[r²SCAN molecular dynamics] F-passivated 2×1 Si(100) surface with each dimer atom capped by a single F, one impact of a neutral 25 eV Ne atom, along the normal, straight-in line passing 1.31 Å from Si (z = −2.5 Å) and 0.63 Å from Si (z = −3.9 Å), z from the top, slab at 0 K (remark: not checked against measurements; not converged with the k-mesh; one trajectory, not a mean): relaxed depth of the remaining Ne relative to the host's highest atom, positive below = 2.9 Å, distance from the Ne that stays to the nearest Si atom (after relaxing) = 2.67 Å, post-relaxation number of broken bonds between the remaining slab atoms = 2, number of new bonds in the slab between the atoms that remain, after relaxing = 0.00